DFT results

| crystal | space group | case | theory | remark | result | experiment |
|---|---|---|---|---|---|---|
| orthorhombic Al1 Fe1 Mn2 Ta2 | #63 | - | MS0 | - | density of states within about 0.4 eV of the Fermi level 0.644 states/eV per atom; spin polarisation near the Fermi level 31.24 %; largest spin moment on one atom 1.764 μB | - |
| triclinic Ag2 Cu2 Ir2 Ni1 | #1 | 82% unlike-species pairs, Cm ordering | EV93 | - | density of states within about 0.4 eV of the Fermi level 1.138 states/eV per atom | - |
| orthorhombic C1 Nb1 | #71 | - | DFT-PBEsol | doubtful: the cell isn't fully relaxed | density of states within about 0.4 eV of the Fermi level 0.361 states/eV per atom; shear modulus (Hill average) 210.3 GPa; Young's modulus (Hill average) 517.9 GPa; Poisson's ratio (Hill average) 0.232; longitudinal speed of sound in a polycrystal 8.724 km/s; transverse speed of sound in a polycrystal 5.157 km/s | C1 Nb1 (Fm-3m): shear modulus = 182 GPa, Young's modulus = 580 GPa; C1 Nb1 (cubic, Fm-3m): Poisson's ratio = 0.22 (293 K) |
| monoclinic Lu6 N2 O3 | #12 | (100) biaxial strain, ε = -0.75% | HSE12 | - | density of states within about 0.4 eV of the Fermi level 0.264 states/eV per atom | - |
| Pd3Ni4 | Imm2 | spins ferromagnetic | HISS | - | density of states within about 0.4 eV of the Fermi level 0.281 states/eV per atom; spin polarisation near the Fermi level -28.99 %; largest spin moment on one atom 1.402 μB | - |
| TaSi6C3Ge4 | R3m | - | SOGGA | - | density of states within about 0.4 eV of the Fermi level 0.239 states/eV per atom | - |
| orthorhombic Au3 Nb1 Te4 | #44 | - | MVS | - | density of states within about 0.4 eV of the Fermi level 0.327 states/eV per atom | - |
| Zr4NiGa | P4/mcc | - | r2SCAN+rVV10 | - | density of states within about 0.4 eV of the Fermi level 1.154 states/eV per atom | - |
| tetragonal Cr1 Pd6 Rh1 | #123 | (110) biaxial strain, ε = -1% | DFT (r2SCAN) | doubtful | density of states within about 0.4 eV of the Fermi level 1.334 states/eV per atom; largest spin moment on one atom 3.422 μB; energy relative to the unstrained cell 1.668 meV/atom; mean in-plane stress, positive in tension -1.796 GPa | - |
| tetragonal Ag1 Bi2 Pd9 | #123 | under 8 GPa pressure | vdW-DF-C09 | - | density of states within about 0.4 eV of the Fermi level 0.620 states/eV per atom | - |
| boron carbide (B13C2) | - | - | DFT (r2SCAN) | - | density of states within about 0.4 eV of the Fermi level 0.208 states/eV per atom | - |
| trigonal Pt5 S1 Se8 Te1 | #156 | (0001) biaxial strain, ε = +2% | MN12-SX | - | density of states within about 0.4 eV of the Fermi level 0.225 states/eV per atom | - |
| monoclinic Ag2 Li7 Mg5 Ni4 | #8 | (001) biaxial strain, ε = +1% | r2SCAN+SOC | - | density of states within about 0.4 eV of the Fermi level 0.401 states/eV per atom | - |
| Zr2TiPt4Si4 | Immm | +2.4% uniaxial strain along [010], other dimensions held | DFT (r2SCAN) | - | density of states within about 0.4 eV of the Fermi level 0.351 states/eV per atom; energy relative to the unstrained cell 8.630 meV/atom; uniaxial stress, positive in tension 7.023 GPa | - |
| tetragonal Au3 La2 Sn6 | #107 | - | DFT (r2SCAN) | - | density of states within about 0.4 eV of the Fermi level 0.372 states/eV per atom | - |
| trigonal C6 Mo2 Si3 W1 | #156 | - | DFT-PBEsol | - | density of states within about 0.4 eV of the Fermi level 0.402 states/eV per atom | - |
| tetragonal Co1 Cu1 Ru1 Ti3 | #139 | (001) biaxial strain, ε = -1.5% | DFT (r2SCAN) | - | density of states within about 0.4 eV of the Fermi level 0.759 states/eV per atom; spin polarisation near the Fermi level 19.49 %; largest spin moment on one atom 1.356 μB; energy relative to the unstrained cell 4.596 meV/atom; mean in-plane stress, positive in tension -3.403 GPa | - |
| trigonal Pt3 S3 Se7 Ti2 | #156 | +5.4% shear deformation between [11-20] and [1-100] | r2SCAN+D3(BJ) | - | density of states within about 0.4 eV of the Fermi level 0.222 states/eV per atom; energy relative to the unstrained cell 10.12 meV/atom; shear stress 2.879 GPa | - |
| orthorhombic Mo1 Nb2 S8 Ti1 | #44 | - | TM | - | density of states within about 0.4 eV of the Fermi level 0.642 states/eV per atom | - |
| orthorhombic La1 O4 Y2 | #63 | (001) biaxial strain, ε = +1.5% | DFT-PBEsol | doubtful: the average over energy may be far from the value at the Fermi level itself, and can even change the other way | density of states within about 0.4 eV of the Fermi level 0.271 states/eV per atom | - |
| orthorhombic Ag3 Bi1 Se4 | #25 | - | DFT (r2SCAN) | - | density of states within about 0.4 eV of the Fermi level 0.661 states/eV per atom; energy relative to the I-42m order 41.39 meV/atom | - |
| orthorhombic Ge4 Hf1 V6 Zr1 | #38 | - | optB88-vdW | - | density of states within about 0.4 eV of the Fermi level 0.572 states/eV per atom | - |
| trigonal Nb2 Pt3 S4 Se6 | #156 | at the lattice parameters of V2Pt3S4Se6 | HSE06+D3(BJ) | - | density of states within about 0.4 eV of the Fermi level 0.261 states/eV per atom | - |
| tetragonal Se3 Sn4 Ta4 Te1 | #107 | - | rVV10 | - | density of states within about 0.4 eV of the Fermi level 0.424 states/eV per atom | - |
| hexagonal C3 Hf4 In1 | #194 | - | TASK | - | density of states within about 0.4 eV of the Fermi level 0.183 states/eV per atom | - |
| tetragonal Ag2 La5 Sn1 | #140 | - | hybrid DFT (HSE06) | - | density of states within about 0.4 eV of the Fermi level 0.966 states/eV per atom | - |
| rhombohedral Co7 La3 Pd2 | #166 | at the lattice parameters of La3Ir7Pd2 | hybrid DFT (HSE06) | doubtful: the cell isn't fully relaxed | density of states within about 0.4 eV of the Fermi level 0.480 states/eV per atom; spin polarisation near the Fermi level -18.77 %; largest spin moment on one atom 2.089 μB | - |
| Rb2LiNiF6 | Fm-3m | no spin | DFT (LDA) | - | density of states within about 0.4 eV of the Fermi level 0.501 states/eV per atom; energy relative to the ferromagnetic start 161.2 meV per Ni atom | - |
| trigonal As2 Ga2 P1 Sb1 | #156 | at the lattice parameters of Ga2AlPAs2 | mTASK | - | density of states within about 0.4 eV of the Fermi level 0.182 states/eV per atom | - |
| monoclinic Al7 Nb2 Ni2 Ta1 | #8 | (100) biaxial strain, ε = -1% | DFT (r2SCAN) | - | density of states within about 0.4 eV of the Fermi level 0.558 states/eV per atom; energy relative to the unstrained cell 3.160 meV/atom; mean in-plane stress, positive in tension -3.347 GPa | - |
| trigonal Hf3 N6 Sb1 Ta2 | #156 | at the lattice parameters of Hf3Ta2WN6 | DFT (r2SCAN) | - | density of states within about 0.4 eV of the Fermi level 0.188 states/eV per atom | - |
| monoclinic Ag2 Ge1 Se8 Si1 Sn2 | #5 | - | DFT-PBEsol | - | density of states within about 0.4 eV of the Fermi level 0.356 states/eV per atom | - |